Computed values

GaMg<sub>3</sub> in Pm-3m, cubic / SCAN / formation enthalpy: -0.1 eV atom⁻¹
Ra3SrO4 in Cmmm / mBJ / harmonic average of the effective mass of holes over crystal directions: 1.003 m_e
Nb<sub>2</sub>Pt<sub>3</sub>Ru<sub>6</sub>Ta in C2/m, monoclinic / vdW-DF3-opt1 / near-Fermi-level density of states (DOS, window half-width ≈ 0.4 eV): 0.734 states/eV per atom
Pb<sub>3</sub>Se<sub>4</sub>Sn in R-3m, rhombohedral / PET-MAD-S 1.6 (machine-learned potential) / mean atomic volume: 29 Å³ per atom